First-principles data

1. LiBa2TcO6 (space group Fm-3m): r2SCAN meta-GGA total (electronic + ionic) dielectric constant 28
2. monoclinic KSbTe$_{2}$ (space group No. 15): r2SCAN+rVV10 total (electronic + ionic) dielectric constant 20
3. orthorhombic Ra$_{2}$SrI$_{6}$ (space group No. 71): r2SCAN+rVV10 total (electronic + ionic) dielectric constant 8
4. triclinic Lu$_{3}$GaZr$_{2}$F$_{20}$ (space group No. 1): r2SCAN meta-GGA total (electronic + ionic) dielectric constant 8
5. quartz-type BAsO4 (space group P3121): r2SCAN meta-GGA total (electronic + ionic) dielectric constant 7
6. SrLuCuTe3 (space group Cmcm): r2SCAN meta-GGA total (electronic + ionic) dielectric constant 17
7. orthorhombic bismuth selenoiodide (BiSeI) (space group No. 62): r2SCAN+rVV10 total (electronic + ionic) dielectric constant 33
8. monoclinic NaLiWO$_{4}$ (space group No. 9): r2SCAN meta-GGA total (electronic + ionic) dielectric constant 5
9. O2-LCO (space group No. 186): r2SCAN+U total (electronic + ionic) dielectric constant 12
10. Cs2TeI4 (space group P4/mmm): r2SCAN+rVV10 total (electronic + ionic) dielectric constant 7
11. LiSrIBr2 (space group P63/mmc): r2SCAN meta-GGA total (electronic + ionic) dielectric constant 12
12. monoclinic LuSbO$_{4}$ (space group No. 13): r2SCAN meta-GGA total (electronic + ionic) dielectric constant 14
13. cubic ZrAuIn (space group No. 216): r2SCAN meta-GGA total (electronic + ionic) dielectric constant 24
14. monoclinic AgC$_{2}$O$_{2}$ (space group No. 12): r2SCAN+rVV10 total (electronic + ionic) dielectric constant 13
15. Li3TlCl6 (space group C2/m): r2SCAN+rVV10 total (electronic + ionic) dielectric constant 11
16. monoclinic NaVMoO$_{6}$ (space group No. 8): r2SCAN meta-GGA total (electronic + ionic) dielectric constant 12
17. monoclinic Sr$_{5}$Ca$_{4}$C$_{9}$S$_{3}$ (space group No. 4): r2SCAN meta-GGA total (electronic + ionic) dielectric constant 19
18. cubic ZrPtSn (space group No. 216): r2SCAN+rVV10 total (electronic + ionic) dielectric constant 20
19. cubic Sm$_{2}$Bi$_{2}$Si$_{3}$O$_{12}$ (space group No. 199): r2SCAN meta-GGA total (electronic + ionic) dielectric constant 15
20. alpha-sodium metavanadate: r2SCAN meta-GGA total (electronic + ionic) dielectric constant 7 [expt.: static permittivity = 17 (α, single crystal, along Z)]
21. tetragonal CsCuCdS$_{2}$ (space group No. 119): r2SCAN+rVV10 total (electronic + ionic) dielectric constant 35
22. orthorhombic NaGaS$_{2}$ (space group No. 33): r2SCAN meta-GGA total (electronic + ionic) dielectric constant 8
23. trigonal LiZr$_{3}$O$_{5}$N (space group No. 156): HSE06 hybrid DFT total (electronic + ionic) dielectric constant 34
24. orthorhombic Na$_{2}$MgF$_{4}$ (space group No. 55): r2SCAN+rVV10 total (electronic + ionic) dielectric constant 5
25. monoclinic lithium hexafluoroaluminate (Li$_{3}$AlF$_{6}$) (space group No. 5): DFT (PBEsol) total (electronic + ionic) dielectric constant 7
26. monoclinic BeGeF$_{4}$ (space group No. 4): r2SCAN meta-GGA total (electronic + ionic) dielectric constant 13
27. trigonal Ac$_{2}$GeF$_{2}$ (space group No. 164): r2SCAN meta-GGA total (electronic + ionic) dielectric constant 31
28. rhombohedral CaMgP$_{2}$Se$_{6}$ (space group No. 146): r2SCAN+rVV10 total (electronic + ionic) dielectric constant 8
29. monoclinic MgTaC$_{2}$O$_{5}$ (space group No. 12): r2SCAN+rVV10 total (electronic + ionic) dielectric constant 12
30. NaAuSe (space group Pnma): r2SCAN+rVV10 total (electronic + ionic) dielectric constant 10
31. tetragonal cadmium telluromolybdate (CdMoTeO$_{6}$) (space group No. 113): r2SCAN+D4 total (electronic + ionic) dielectric constant 24
32. rhombohedral Na$_{2}$TlBiSe$_{4}$ (space group No. 166): r2SCAN meta-GGA total (electronic + ionic) dielectric constant 34